Computed values

amorphous-phase InGaZnO₄, O atom (bonded to 1 In, 1 Ga and 1 Zn; 3.46 Å from the defect) at interstitial H (charge +1; as a hydroxyl; nearest metals Zn at 2.3 Å, Zn at 2.4 Å, Zn at 2.5 Å, In at 2.5 Å and In at 2.7 Å) by LAK on r²SCAN geometries (remark: such values missed their lab check; a learned potential made the glass) => electric quadrupole coupling constant C_Q of the O-17 nucleus 3.71 MHz